First-principles data

Compound	System	Functional	Remark	Nearest-neighbour Au–O distance, charge state 0 [Å]	Au off-site displacement, q = 0 [Å]	Nearest-neighbour Au–O distance, charge state -1 [Å]	Au off-site displacement, q = -1 [Å]	Nearest-neighbour Au–O distance, charge state -2 [Å]	Au off-site displacement, q = -2 [Å]
α-quartz SiO2	gold at the silicon position	DFT (r2SCAN)	this charge state isn't settled	1.94	0.16	1.96	0.12	1.98	0.85